GGA-PBEsol predicts that neutral zinc on the sodium site (ZnNa) in post-perovskite sodium zinc fluoride (30-atom cell) (remark: doubtful) has a net spin moment of the cell of 0.408 μB and a largest spin moment on one atom of 0.148 μB.

GGA-PBEsol gives AuMgSr2 (P4/mmm) a density of states within about 0.2 eV of the Fermi level of 0.774 states/eV per atom, a shear modulus (Hill average) of 15.85 GPa, a Young's modulus (Hill average) of 40.18 GPa, an elastic constant C11 of 55.21 GPa, an elastic constant C12 of 18.16 GPa and an elastic constant C13 of 21.67 GPa.

r²SCAN gives a substitutional zinc impurity at the cobalt site (ZnCo) (next to 2 Co and 10 Cu) in Cu5PtCo2 (Cmmm) (1 in 8) a density of states within about 0.4 eV of the Fermi level of 0.511 states/eV per atom, a spin polarisation near the Fermi level of -44.36 % and a largest spin moment on one atom of 2.034 μB.

r²SCAN predicts that a (001) film of Mg5In2Sn2 (about 12 Å thick (on the ordered crystal's own axes), with Al for the outermost In) (remark: doubtful) has a density of states within about 0.2 eV of the Fermi level of 0.349 states/eV per atom.